Computed values

Calculations on the (11-20) surface plane of In2PSb in P3m1 (8.7 Å thin film) with PBEsol yield a computed band gap of 1.07 eV.
Calculations on Lu4IrCuZn2 in R-3m with vdW-DF2 yield a computed band gap of 0.00 eV.
With HSE06, we obtain for the (100) surface plane of In3P2Sb in I-4m2 (10.8 Å thin film) a computed band gap of 1.23 eV.
With LDA, we obtain for Al3As2PO12 in C2 a computed band gap of 3.96 eV.
With revPBE+D3(BJ), we obtain for SnCuO2 in P4mm a computed band gap of 0.00 eV.
With PBEsol, we obtain for WTaSi4 in Cmmm a computed band gap of 0.00 eV.
With HSE06@PBE, we obtain for the (110) surface plane of LiAgTe in F-43m (11.5 Å thin film) a computed band gap of 1.96 eV.
With HSE06@PBE, we obtain for the (11-20) surface plane of Ga2AlP3 in P3m1 (7.8 Å thin film) a computed band gap of 2.04 eV.
With PBE0@PBE, we obtain for the (100) surface plane of polar orthorhombic zirconium(IV) oxide (8.0 Å thin film) a computed band gap of 6.35 eV. As measured, bulk ZrO2 (phase not stated) has a band gap of 5.8 eV (indirect).
With GW (G0W0@PBE), we obtain for HfZr2TiO8 in P-1 a computed band gap of 4.11 eV.
With HSE06, we obtain for the (110) surface plane of chalcopyrite lithium indium ditelluride (4.6 Å thin film) a computed band gap of 2.45 eV. In experiments on bulk LiInTe2 (chalcopyrite, I-42d), the band gap is 1.46 eV.
With r²SCAN, we obtain for a film, in (110) orientation, of KHg2 (~11 Å thick, outermost Hg replaced by Cd) a computed band gap of 0.00 eV.